According to DFT-PBEsol, the (100) surface of Hf2Mo2CN (Cmmm) (7.0 Å film) has a surface energy per unit area of 2.4 J m-2.
According to LAK, the (100) face of B3NP2 (Imm2) (d_slab = 4.5 Å) (remark: doubtful: it includes the strain energy of another functional's geometry) has a surface energy per unit area of 1.5 J m-2.
According to PET-OMat-S (machine-learned potential), the (111) face of fcc cobalt (d_slab = 16.1 Å) has a surface energy per unit area of 2.1 J m-2. When Co (Fm-3m) is measured, the mean surface energy is 2.282 J/m² (high temperature, near melting point).
According to DFT-r2SCAN, the (010) face of AlInN5Sc3 (Cm) (d_slab = 8.9 Å) (remark: doubtful: it includes the strain energy of another functional's geometry) has a surface energy per unit area of 1.1 J m-2.
According to DFT-PBEsol, the (010) surface of AlBNP (Cm) (4.6 Å film) has a surface energy per unit area of 1.1 J m-2.
According to DFT (LDA), the (110) face of FeGa2Pt (P4/mmm) (d_slab = 4.2 Å) (remark: doubtful: it includes the strain energy of another functional's geometry) has a surface energy per unit area of 1.7 J m-2.
At the DFT-PBEsol level, the (110) face of body-centered cubic niobium (d_slab = 11.7 Å) (remark: doubtful: it includes the strain energy of another functional's geometry) shows a surface energy per unit area of 2.4 J m-2. Measurements on Nb (Im-3m) find a mean surface energy of 2.1 J/m² (high temperature, printed temperature unit doubtful).
At the DFT-PBEsol level, the (10-10) surface of Al2Cu (P-3m1) (9.8 Å film) shows a surface energy per unit area of 1.2 J m-2.
According to DFT-PBE, the (110) surface of orthorhombic tridymite (SiO2) (C2221) (13.1 Å film) has a surface energy per unit area of 1.8 J m-2. In the lab, SiO2 (amorphous) shows a mean surface energy of 0.259 J/m² (296 K, heat of solution).
At the optB88-vdW level, the (110) face of Al2Ru (Fm-3m) (d_slab = 4.1 Å) (remark: doubtful: it includes the strain energy of another functional's geometry) shows a surface energy per unit area of 1.6 J m-2.
At the DFT-PBE level, the (100) face of O5TiW (Pmn2_1) (d_slab = 5.7 Å) (remark: doubtful: it includes the strain energy of another functional's geometry) shows a surface energy per unit area of 0.6 J m-2.
At the PET-MAD-S 1.6 (machine-learned potential) level, the (001) surface of cubic TiS2 (Fd-3m) (9.8 Å film) shows a surface energy per unit area of 0.5 J m-2.